Crystal & Case & Method & Remark & ΔG of TS2 vs. separated reactants (H transfer, 25 °C) [kJ mol⁻¹] \\
\hline
Si(SiH$_{3}$)$_{2}$F-H + H2O (aqueous Si–H cleavage, H$_{3}$PO$_{4}$-assisted, Si cluster model) & 3 extra explicit H2O, [etchant] = 1 M, associative pathway & ωB97M-V/C-PCM//B3LYP-D4 & this method missed its lab check; in ωB97M-V/SMD it lies below a neighboring minimum, so is no barrier from that side & 59.5 \\